formula, space group, theory, result
BaHfAu2Ga2, P-6m2, DFT (r2SCAN), "per-atom electron population of the occupied Ba(5p) states 6.0; barium 5p band centre (filled states only, Fermi level at zero) -14.05 eV; per-atom electron population of the occupied Hf(5d) states 3.0; hafnium 5d band centre (filled states only, Fermi level at zero) -2.93 eV; per-atom electron population of the occupied Au(5d) states 9.6; gold 5d band centre (filled states only, Fermi level at zero) -5.36 eV"
C₁₅H₂₄N₂O₄, "P1, #1", r2SCAN+rVV10, per-atom electron population of the occupied N(2p) states 3.9; normalized first moment of the occupied N 2p projected density of states about the VBM -6.95 eV
Na₅LaW₄O₁₆, "I4₁/a, #88", DFT (r2SCAN), per-atom electron population of the occupied La(5d) states 1.1; normalized first moment of the occupied La 5d projected density of states about the VBM -2.70 eV; per-atom electron population of the occupied La(4f) states 0.2; normalized first moment of the occupied La 4f projected density of states about the VBM -1.64 eV; per-atom electron population of the occupied W(5d) states 3.2; normalized first moment of the occupied W 5d projected density of states about the VBM -3.31 eV
potassium lead copper nitrite, "Fmmm, #69", r2SCAN+U, per-atom electron population of the occupied Cu(3d) states 9.3; normalized first moment of the occupied Cu 3d projected density of states about the VBM -4.12 eV; per-atom electron population of the occupied N(2p) states 2.5; normalized first moment of the occupied N 2p projected density of states about the VBM -7.80 eV; per-atom electron population of the occupied O(2p) states 4.3; normalized first moment of the occupied O 2p projected density of states about the VBM -4.89 eV